DFT results

At the PBEsol level, a (010) slab of ordered Ta0.5Nb0.5P [Pmm2, orthorhombic] (5.0 Å thin film) shows an E_surf of 3.00 J/m2.

At the r2SCAN level, a (010) slab of In2AlPAs2 [Imm2, orthorhombic] (18.7 Å thin film) shows an E_surf of 0.61 J/m2.

According to PBEsol, the (0001) surface of Sr3GaN3 [P63/m] (8.1 Å film) has an E_surf of 0.57 J/m2.

At the PBEsol level, the (010) surface of PtNiGeSi [P21/m] (3.5 Å film) shows an E_surf of 1.30 J/m2.

At the MACE-MPA-0 (machine-learned potential) level, a (11-20) slab of AlCu [R-3m, rhombohedral] (6.9 Å thin film) shows an E_surf of 1.08 J/m2.

At the PET-OMat-S (machine-learned potential) level, the (11-20) surface of CoFe [P-6m2] (3.6 Å film) shows an E_surf of 2.42 J/m2.

According to MACE-MPA-0 (machine-learned potential), a (100) slab of Ru3Pt [Imm2, orthorhombic] (4.1 Å thin film) has an E_surf of 2.73 J/m2.

According to PET-OMat-S (machine-learned potential), a (110) slab of zinc-blende AlAs [F-43m, cubic] (6.1 Å thin film) has an E_surf of 0.74 J/m2.

At the PBE level, a (110) slab of CsCl-type CoAl (12.0 Å thin film) (remark: doubtful: it includes the strain energy of another functional's geometry) shows an E_surf of 2.09 J/m2.

According to LDA (VWN), a (110) slab of FeCu [P4/mmm, tetragonal] (8.7 Å thin film) (remark: doubtful: it includes the strain energy of another functional's geometry) has an E_surf of 2.47 J/m2.

At the PBE level, a (100) slab of KLiZnS2 [I-4m2, tetragonal] (3.9 Å thin film) (remark: doubtful: it includes the strain energy of another functional's geometry) shows an E_surf of 0.34 J/m2.

At the PBEsol level, a (110) slab of LiTiO2 [P4/mmm, tetragonal] (10.5 Å thin film) shows an E_surf of 0.99 J/m2.

At the LDA level, a (11-20) slab of Y4AgHg2In [R-3m, rhombohedral] (7.8 Å thin film) (remark: doubtful: it includes the strain energy of another functional's geometry) shows an E_surf of 1.31 J/m2.

At the LDA level, the (11-20) surface of wurtzite BeSe [P63mc] (14.6 Å film) (remark: doubtful: it includes the strain energy of another functional's geometry) shows an E_surf of 0.66 J/m2.

At the r2SCAN level, a (101) slab of Cu2TlTe2 [I4/mmm, tetragonal] (11.7 Å thin film) (remark: doubtful: it includes the strain energy of another functional's geometry) shows an E_surf of 0.26 J/m2.

According to SevenNet-0 (machine-learned potential), the (100) surface of AgCu2AuSn2 [I4mm] (6.3 Å film) has an E_surf of 0.63 J/m2.

According to PBEsol+U, a (001) slab of ordered Hf0.5Ti0.5O2 [P2_1, monoclinic] (10.1 Å thin film) (remark: doubtful: it includes the strain energy of another functional's geometry) has an E_surf of 2.57 J/m2.

According to PBE, a (110) slab of NbP [I4_1md, tetragonal] (10.5 Å thin film) (remark: doubtful: it includes the strain energy of another functional's geometry) has an E_surf of 2.23 J/m2.

At the SCAN level, a (0001) slab of alpha-quartz SiO2 (16.4 Å thin film) (remark: doubtful: it includes the strain energy of another functional's geometry) shows an E_surf of 2.51 J/m2. Measurements on SiO2 (quartz, P3121) find a mean surface energy of 0.78 J/m² (powder).

According to PBEsol, a (11-20) slab of VGe2Sb [R3m, rhombohedral] (3.6 Å thin film) has an E_surf of 0.83 J/m2.

At the PBEsol level, a (001) slab of YP [Fm-3m, cubic] (5.6 Å thin film) shows an E_surf of 0.85 J/m2.

At the MACE-MPA-0 (machine-learned potential) level, the (100) surface of PtNiGe2 [Pmn21] (5.4 Å film) shows an E_surf of 1.17 J/m2.

According to optB88-vdW, the (11-20) surface of GaAlP2 [P3m1] (9.6 Å film) (remark: doubtful: it includes the strain energy of another functional's geometry) has an E_surf of 0.96 J/m2.

According to PBE, a (010) slab of B4N3P [Cm, monoclinic] (6.8 Å thin film) (remark: doubtful: it includes the strain energy of another functional's geometry) has an E_surf of 0.36 J/m2.

At the optB88-vdW level, a (110) slab of MgLaAuAl [F-43m, cubic] (7.6 Å thin film) (remark: doubtful: it includes the strain energy of another functional's geometry) shows an E_surf of 0.92 J/m2.

At the PET-OMat-S (machine-learned potential) level, the (010) surface of Ba3Cd2Sb4 [C2/m] (9.9 Å film) shows an E_surf of 0.46 J/m2.

According to r2SCAN, the (001) surface of MgGeO3 [C2/m] (22.9 Å film) (remark: doubtful: it includes the strain energy of another functional's geometry) has an E_surf of 1.46 J/m2.

According to PBEsol, a (110) slab of half-Heusler LuNiSb [F-43m, cubic] (4.4 Å thin film) has an E_surf of 1.43 J/m2.

At the AM05 level, a (101) slab of NbS2 [P4_2/mnm, tetragonal] (8.7 Å thin film) (remark: doubtful: it includes the strain energy of another functional's geometry) shows an E_surf of 0.35 J/m2.

At the PBEsol level, a (010) slab of ordered W0.5Mo0.5Ge0.5Si1.5 [Amm2, orthorhombic] (6.8 Å thin film) shows an E_surf of 2.33 J/m2.

According to PBEsol, a (001) slab of RhCo2 [Immm, orthorhombic] (15.4 Å thin film) has an E_surf of 2.66 J/m2.

At the PBEsol level, a (001) slab of Sc2InN3 [Immm, orthorhombic] (19.2 Å thin film) shows an E_surf of 2.75 J/m2.